First-principles data

Ba2SrCaZr4O12 in I4/mmm by rigid-ion Morse (force field) (remark: doubtful: the cell and its end members may not have kept one structure) => mixing energy relative to BaSrZr2O6 and BaCaZr2O6 in the P4/mmm structure 0.404 meV per atom